Simulation summary

BEEF-vdW gives BaSnZnSb₂ [Cmc2₁] a mean atomic volume of 33 Å3/atom.
DFT (r2SCAN) predicts that Ca₂MgTe₃ [Cc] has a mean atomic volume of 41 Å3/atom.
DFT (LDA) predicts that CsMgSbBr₆ [P312] has a lowest Γ-point phonon frequency excluding acoustic modes (imaginary reported as negative) of 21.88 cm-1, a mean electronic dielectric constant ε_∞ of 3.661, a polarization-averaged long-wavelength refractive index of 1.913 and a refractive index difference n_e − n_o of -0.213.
DFT (LDA) predicts that AlNbO₄ [F4̄3m] has a G_H of 18.98 GPa, a Young's modulus (Voigt–Reuss–Hill average) of 53.46 GPa, a second-order elastic constant C11 of 113.3 GPa, a second-order elastic constant C12 of 89.10 GPa and a second-order elastic constant C44 of 25.70 GPa.
optB88-vdW gives Nb2PtPd [P4/mmm] a DOS near E_F (about ±0.2 eV) of 0.750 states/eV per atom.
rVV10 predicts that W₃TaSe₄Te₄ [Pmm2] has a heat of formation of -0.3 eV atom⁻¹.
DFT-PBEsol predicts that PtAg₃ [Pm3̄m] (under uniaxial strain of +1% in the [001] direction) has a mean atomic volume of 16 Å3/atom.
DFT (r2SCAN) predicts that Ga₂Al₂PAs₃ [Fmm2] has a unit-cell parameter a of 7.951 angstrom, a cell length b of 7.952 angstrom, a lattice constant c of 11.23 angstrom, a crystallographic density D_x of 4.202 g/cm3, a mean nearest-neighbor separation of 2.407 angstrom and a shortest P–X distance (X in the first shell) of 2.380 angstrom.
PET-OMat-S (machine-learned potential) predicts that RbPbSbCl6 [P312] (at 0.5 GPa) has a mean atomic volume of 36 Å3/atom.
DFT-PBEsol gives CrAu2Pd [P4/mmm] a unit-cell parameter a of 3.968 angstrom, a lattice constant c of 3.970 angstrom, a crystallographic density D_x of 14.68 g/cm3, a mean nearest-neighbor separation of 2.806 angstrom and an avg. distance from Au to its 12 NNs of 2.806 angstrom.
hybrid DFT (HSE06) gives MgZnTe2 [R3m] (+0.75% biaxial strain in the (0001) plane) a computed band gap of 2.2 eV.
DFT (LDA) gives B1 CaO (at 8 GPa) a mean electronic dielectric constant ε_∞ of 3.924, a polarization-averaged long-wavelength refractive index of 1.981 and a refractive index difference n_e − n_o of 0.000. Measurements on CaO (cubic, Fm-3m) at ambient pressure find a refractive index of 1.837 (293 K). Measurements on CaO (rocksalt, Fm-3m) at ambient pressure find an electronic permittivity of 3.33.